| Formula | Symmetry | Method | Volume [Å³/atom] |
|---|---|---|---|
| Au2 Bi1 Cu2 Sn1 | Cmmm | r²SCAN | 19.2 |
| ThCr2Si2-type SmCo2P2 | - | PBEsol | 13.9 |